DFT results

formula; space group; method; result
TiFeSn; F-43m, cubic; r2SCAN meta-GGA; "current spin polarization 1 %; smallest principal value of the plasma frequency tensor 3.34 eV; ħω_p (largest principal component) 3.34 eV; bulk resistivity times mean free path, ρ0λ 19.1 10⁻¹⁶ Ω m²; ρλ figure of merit along the optimum axis 19.1 10⁻¹⁶ Ω m²; ρ × λ (worst-case axis) 19.1 10⁻¹⁶ Ω m²"
eta-carbide Mo3Mn3C; -; r2SCAN meta-GGA; "current spin polarization -14 %; smallest principal value of the plasma frequency tensor 1.84 eV; ħω_p (largest principal component) 1.84 eV; bulk resistivity times mean free path, ρ0λ 30.3 10⁻¹⁶ Ω m²; ρλ figure of merit along the optimum axis 30.3 10⁻¹⁶ Ω m²; ρ × λ (worst-case axis) 30.3 10⁻¹⁶ Ω m²"
Fe3Ge; Fm-3m; r2SCAN meta-GGA; "current spin polarization 69 %; smallest principal value of the plasma frequency tensor 6.16 eV; ħω_p (largest principal component) 6.16 eV; bulk resistivity times mean free path, ρ0λ 8.1 10⁻¹⁶ Ω m²; ρλ figure of merit along the optimum axis 8.1 10⁻¹⁶ Ω m²; ρ × λ (worst-case axis) 8.1 10⁻¹⁶ Ω m²"
ScFeSb; F-43m, cubic; r2SCAN meta-GGA; "current spin polarization 0.0 %; smallest principal value of the plasma frequency tensor 2.15 eV; ħω_p (largest principal component) 2.15 eV; bulk resistivity times mean free path, ρ0λ 34.5 10⁻¹⁶ Ω m²; ρλ figure of merit along the optimum axis 34.5 10⁻¹⁶ Ω m²; ρ × λ (worst-case axis) 34.5 10⁻¹⁶ Ω m²"
ScMn2B4; Immm; r2SCAN meta-GGA; "current spin polarization 0.0 %; smallest principal value of the plasma frequency tensor 1.73 eV; ħω_p (largest principal component) 3.88 eV; bulk resistivity times mean free path, ρ0λ 20.0 10⁻¹⁶ Ω m²; ρλ figure of merit along the optimum axis 11.3 10⁻¹⁶ Ω m²; ρ × λ (worst-case axis) 55.4 10⁻¹⁶ Ω m²"
RbFeH3; P63/mmc, hexagonal; r2SCAN meta-GGA; "current spin polarization 13 %; smallest principal value of the plasma frequency tensor 0.29 eV; ħω_p (largest principal component) 5.01 eV; bulk resistivity times mean free path, ρ0λ 24.1 10⁻¹⁶ Ω m²; ρλ figure of merit along the optimum axis 8.1 10⁻¹⁶ Ω m²; r.m.s. velocity on the Fermi surface 3.85 10⁵ m/s"